At the r2SCAN+D3(BJ) level, GaBNP (R3m, #160) shows a theoretical minimum direct band gap of 1.065 eV.